Calculated properties

With HSE06+D3, we obtain for a free-standing 2D crystal of Hf4S5SeTe2 (space group Pm) (N = 2 layers) a calculated energy band gap of 0.52 eV.

With rev-vdW-DF2, we obtain for a free-standing 2D crystal of AlGeTe3 (space group Cmc2_1) (N = 2 layers) a calculated energy band gap of 0.00 eV.

With HISS, we obtain for the (100) surface of GdFe2B2 (space group I4/mmm) (3.6 Å film) a calculated energy band gap of 0.00 eV.

Calculations on the (100) surface of Hf2RuGe2 (space group P4/mbm) (9.6 Å film) with r²SCAN yield a calculated energy band gap of 0.00 eV.

With HSE03, we obtain for SrPd2GaSi (100) (space group P4/nmm) (4.3 Å thick layer) a calculated energy band gap of 0.00 eV.

Calculations on a (110)-cut slab of K2NaZnF6 (thickness ≈ 9 Å, Cl substituted for the outermost F) with HSE03 yield a calculated energy band gap of 0.00 eV.

Calculations on Sb8TeSe2 (space group C2/m) with HSE yield a calculated energy band gap of 0.00 eV.

Calculations on Hf4Zr2CN5 (010) (space group C2/m) (4.8 Å thick layer) with GGA-PBEsol yield a calculated energy band gap of 0.00 eV.

Calculations on hexagonal Ti3Sn (10-10) (5.1 Å thick layer) with HSE yield a calculated energy band gap of 0.00 eV.

Calculations on Ca3Pd2Au7 (100) (space group C2/m) (4.5 Å thick layer) with HSE yield a calculated energy band gap of 0.00 eV.

With HSE, we obtain for K2MgSnTe4 (100) (space group I-42m) (17.1 Å thick layer) a calculated energy band gap of 1.98 eV.

With LDA, we obtain for CaYAgTe3 (space group Cmcm) a calculated energy band gap of 0.69 eV.

With PBEsol+D3(BJ), we obtain for SrCaGe (110) (space group F-43m) (7.8 Å thick layer) a calculated energy band gap of 0.00 eV.

Calculations on In3GaAl2P6 (space group Cm) with HSE yield a calculated energy band gap of 2.22 eV.

Calculations on CsTiTe2 (001) (space group C2/c) (5.9 Å thick layer) with HSE yield a calculated energy band gap of 1.78 eV.

With HSE, we obtain for a (010)-cut slab of LaYIrGa (~10 Å thick, indexed on the ordered crystal's axes, outermost Ga replaced by Sn) a calculated energy band gap of 0.00 eV.

With r²SCAN, we obtain for BaTaSe3 (space group P63/mmc) a calculated energy band gap of 0.00 eV.

With HSEsol, we obtain for the (010) surface of Sr6GeN2 (space group C2/m) (10.5 Å film) a calculated energy band gap of 0.00 eV.

With HSE06+D3, we obtain for Mo4Se7S (space group R3m) a calculated energy band gap of 1.48 eV.

Calculations on AlBNP (space group P3m1) with LDA yield a calculated energy band gap of 1.32 eV.

With HSE, we obtain for Ba6Au2Al (100) (space group Fmmm) (8.5 Å thick layer) a calculated energy band gap of 0.00 eV.

With HSE12, we obtain for CaNi2Cu4 (space group I4/mmm) a calculated energy band gap of 0.00 eV.

Calculations on the (100) surface of BaPt2Al2 (space group P4/nmm) (11.1 Å film) with r2SCAN+SOC yield a calculated energy band gap of 0.00 eV.

Calculations on NbVB (001) (space group I4/mmm) (6.5 Å thick layer) with HSE yield a calculated energy band gap of 0.00 eV.